Computed values

1. CuF3 in R-3: r²SCAN+rVV10 (remark: the magnetic order is undecided) magnetic moment per atom 0.50 Bohr magnetons per atom
2. AlB in C2/m: r2SCAN meta-GGA magnetic moment per atom 0.00 Bohr magnetons per atom
3. Mo$_{7}$C$_{2}$ in Pmn2$_{1}$: r2SCAN meta-GGA magnetic moment per atom 0.00 Bohr magnetons per atom
4. Cs$_{2}$TeI$_{4}$Cl$_{2}$ in C2/m: r2SCAN meta-GGA magnetic moment per atom 0.00 Bohr magnetons per atom
5. Sr2MoO4 in I4/mmm: HSE06 hybrid DFT magnetic moment per atom 0.00 Bohr magnetons per atom
6. Ge$_{2}$O$_{3}$(TeO$_{3}$) in Cm: r2SCAN meta-GGA magnetic moment per atom 0.00 Bohr magnetons per atom
7. BaTcO$_{3}$ in P6$_{3}$mc: r2SCAN meta-GGA magnetic moment per atom 0.00 Bohr magnetons per atom
8. Th$_{2}$W$_{2}$O$_{7}$ in Fd$\bar{3}$m: r2SCAN meta-GGA magnetic moment per atom 0.00 Bohr magnetons per atom
9. OsSe6 in P-3m1: r²SCAN+rVV10 magnetic moment per atom 0.00 Bohr magnetons per atom
10. La$_{2}$ScN$_{3}$ in P1: r2SCAN meta-GGA magnetic moment per atom 0.00 Bohr magnetons per atom
11. Mg3SbAs in P3m1: HSE06+D3 magnetic moment per atom 0.00 Bohr magnetons per atom
12. Ba$_{4}$Sb$_{2}$O$_{9}$ in C2/c: r2SCAN meta-GGA magnetic moment per atom 0.00 Bohr magnetons per atom
13. MgPt$_{3}$O$_{6}$ in Cmmm: r2SCAN meta-GGA magnetic moment per atom 0.00 Bohr magnetons per atom
14. ZrNbAl in Amm2: r2SCAN meta-GGA magnetic moment per atom 0.00 Bohr magnetons per atom
15. MnFeGa in P6$_{3}$/mmc: r2SCAN meta-GGA magnetic moment per atom 2.00 Bohr magnetons per atom
16. TaCo4Ge4 in P63mc: r2SCAN meta-GGA (remark: the magnetic order is undecided) magnetic moment per atom 0.21 Bohr magnetons per atom